Task: estimate the r2SCAN result for tetragonal Ba1 La1 Pt1 Sr2 (P4/mmm, No. 123).
Answer: field gradient Vzz (Pt) 35.8 ×10²¹ V/m² and field gradient's asymmetry (Pt) 0.00

Task: estimate the r²SCAN with HSE06 band edges result for interstitial O in TaON (C2/m) (in the growth that favours it most).
Answer: formation energy with Fermi level at valence band top (charge +2) -0.94 eV, formation energy with Fermi level at valence band top (charge +1) 0.79 eV and formation energy with Fermi level at valence band top (charge 0) 2.19 eV

Q: What does r2SCAN give for Ir3Ge7-type molybdenum antimonide?
A: The lowest plasmon is 18.17 eV.

Task: estimate the GW (G0W0@r²SCAN) result for triclinic Ce1 Hf7 O16 (P-1, No. 2).
Answer: calculated band gap with spin-orbit coupling 4.08 eV